At the hybrid DFT (HSE06) level, interstitial carbon near the 4H-SiC(11$\bar{2}$0)/SiO$_2$ interface (4.6 Å into the amorphous SiO2 from interface 2, bonded to 1 O + 1 Si at charge +2, bonded to 1 O + 2 Si at charge -2) (remark: one site in one model; a metastable level; includes a wider rearrangement of the stack; its rebonding leaves an atom further out short of a bond; not converged with the cell's size; this method missed its lab check; includes rebonding) shows a vertical level above valence band of 4H-SiC (charge +2 to +1) of 2.74 eV, a relaxation energy after the vertical transition (charge +2 to +1) of 1.05 eV and a mass-weighted displacement ΔQ between the charge states (+2/+1) of 9.8 amu^½ Å.